crystal; symmetry; method; density [g cm⁻³]; energy relative to the most stable decomposition products [meV atom⁻¹]; atomization energy per atom [eV per atom]
Ti4As2O11; C2/c; r2SCAN meta-GGA; 4.12; 31; 5.97